Calculated properties

compound	case	theory	remark	thermodynamic threshold (T = 0 K) [eV]
electron-induced heterolysis W(CO)2(NO) → W(CO)2⁺ + NO⁻ in the gas phase	-	CCSD(T)//ωB97X-D3(BJ)	not checked against measurements; some of this molecule's thresholds have a large triples correction; a ground state's spin is unsure	10.63
gas-phase ion-pair dissociation e⁻ + WH2Cl2 → WH2Cl⁺ + Cl⁻ + e⁻	-	PBE0-D3(BJ)//ωB97X-D3(BJ)	not checked against measurements	9.35
gas-phase ion-pair dissociation e⁻ + SiOCl2 → SiCl2⁺ + O⁻ + e⁻	-	PBE0-D3(BJ)//ωB97X-D3(BJ)	not checked against measurements	13.42
dissociative electron ionisation of an isolated Al(O)H molecule giving neutral AlH, O⁺ and 2 outgoing electrons	-	r²SCAN-D4//ωB97X-D3(BJ)	not checked against measurements	19.11
gas-phase DI channel e⁻ + CFBrI2 → 2e⁻ + CFI2⁺ + Br	-	PBE0-D3(BJ)//ωB97X-D3(BJ)	-	10.08
gas-phase ion-pair dissociation e⁻ + RhF(OH) → Rh(OH)⁺ + F⁻ + e⁻	-	B2GP-PLYP-D3(BJ)//ωB97X-D3(BJ)	not checked against measurements; a ground state's spin is unsure	9.38
the gas-phase dissociative ionization e⁻ + NEtMe → CH3NCHCH3⁺ + H + 2 e⁻	parent molecule: ethylmethylaminyl radical	PBE0-D3(BJ)//ωB97X-D3(BJ)	not checked against measurements	9.85
gas-phase dissociative electron attachment e⁻ + SiMe2(OiPr) → SiMe(OiPr)⁻ + CH3	-	r²SCAN-D4//ωB97X-D3(BJ)	not checked against measurements	1.98